Calculated properties

amorphous InGaZnO4 quenched at 3 K/ps, Zn atom (bonded to 5 O at 1.99 to 2.19 Å), defect-free, quenched sample 8 | r2SCAN meta-GGA (remark: such values missed their lab check; a learned potential made the glass) | quadrupole coupling C_Q of ⁶⁷Zn: -16.5 MHz | field-gradient asymmetry η: 0.79